## Ta2VSe2S4 (space group No. 8), (001) slab
r2SCAN+rVV10 results
surface energy: 0.18 J/m2

## Pd3Pt2 (space group No. 139), (103) slab
DFT-PBEsol results
surface energy: 1.94 J/m2

## MgGa2Te4 (space group No. 82), (211) slab
DFT (r2SCAN) results
surface energy: 0.40 J/m2

## Sb4SiSe7 (space group No. 164), (10-11) slab
r2SCAN+rVV10 results
remark: perhaps lowered by a distortion
surface energy: 0.30 J/m2

## Rh2Zn3Sn2 (space group No. 194), (10-11) slab
DFT (r2SCAN) results
surface energy: 1.18 J/m2

## Ca8Ta11SbO38 (space group P2), (011) surface
DFT (r2SCAN) results
surface energy: 1.06 J/m2

## Pd7In5 (space group No. 12), (010) slab
DFT (r2SCAN) results
surface energy: 1.00 J/m2

## ZrVFe (space group No. 38), (011) slab
DFT (r2SCAN) results
surface energy: 2.27 J/m2